First-principles data

With r²SCAN+rVV10, we obtain for the band of the symmetric C-H stretch of CH3 bonded to N (2 modes per cell) at the reacting site after the step O-H* + SiMe3(NMe2) → O-SiMe2(NMe2)* + CH4 on amorphous SiO₂ surface with 4.1 OH groups per nm² (1.5 nm² cell) (remark: one small patch, and a learned potential made the glass; the product may have lower forms) a mean bond distance of the stretching bonds of 1.097 Å.
With r²SCAN+rVV10, we obtain for the band of the Si-Si stretch of Si bonded to three C and Si (mixed with the motion of the slab's own bonds; one mode per cell) at the reacting site after the step Si-H* + SiMe3(NMe2) → Si-SiMe3* + HNMe2 on Si(111), with one H on each top Si atom (1.2 nm² cell) (remark: the product may have lower forms) a mean bond distance of the stretching bonds of 2.386 Å and a longitudinal interatomic force constant (Cartesian IFC) of the bond of 7.3 eV/Å².